Ba3Ir3NiRu2Sb6 [F222]
functional: DFT-r2SCAN
electronic density of states near the Fermi level (within about 0.4 eV): 0.569 states/eV per atom

Ni2InTe [Pbcm], (010) surface, 10.2 Å film
functional: HSE12
vacuum work function: 4.43 eV

Pd9WZn2 [P4/mmm]
functional: vdW-DF-cx
remark: doubtful: it includes the strain energy of another functional's geometry
heat of formation: -0.27 eV/atom

AlAsB2P2 [I-4m2], (100) face, 5.2 Å thick film
functional: DFT-r2SCAN
remark: doubtful: the cell's symmetry or starting geometry may have kept it from a lower structure
slab thickness between the outermost nuclei: 3.956 Å

K2CaBr4 [C2/m]
functional: r2SCAN+D3(BJ)-ATM
heat of formation: -2.30 eV/atom

BaSi2 [P4332], neutral Si interstitial, 24-atom cell, Si-rich
functional: PET-OMat-S (machine-learned potential)
ΔEf: 1.89 eV

Fe2MgSc3 [P4/mmm]
functional: DFT-PBEsol
average volume per atom: 17.3 Å³/atom

CTa2 [P-31m], (10-10) face, 17.1 Å thick film
functional: DFT-PBEsol
calculated electronic band gap: 0.00 eV
lab value: bulk CTa2 (hexagonal L'3 type, P63/mmc): band gap 0 eV (a metal, no gap)